Calculated properties

At the r²SCAN level, Zr3CBi (Cmcm) shows a volume per atom of 19.5 Å^3/atom.

At the r²SCAN level, the (110) surface of YAlN2 (Pmc21) shows an IP of 3.36 eV.